ordered Sn0.75Ge0.25Se (space group Pm), In substituting for Ge (In(Ge)), 1 in 4 / rVV10 / lattice constant a 4.561 angstrom / unit cell dimension b 4.176 angstrom / unit cell dimension c 11.73 angstrom / mean distance between the dopant and its 3 nearest neighbours 2.881 angstrom / per-atom volume change ΔV/V_0 0.352 %
NiFeK2Cl6 (space group C2) / M06-SX / calculated band gap 3.19 eV